Calculated properties

r²SCAN run on Ac2Te3O12 [C2/c], (010) slab finished: surface formation energy = 0.51 J/m^2
r²SCAN run on NbRhCa2O6 [P21/c], (011) slab finished: surface formation energy = 1.60 J/m^2
r²SCAN run on NiVSi [Pnma], (001) slab finished: surface formation energy = 2.55 J/m^2
r²SCAN run on Ga2NiW3C [Fd-3m], (211) slab, treated as non-magnetic finished: surface formation energy = 2.28 J/m^2